DFT results

DFT (LDA) predicts that Hf2Zr2S5Te3 [Pm] (remark: doubtful: it includes the strain energy of another functional's geometry) has a formation enthalpy of -1.44 eV atom⁻¹.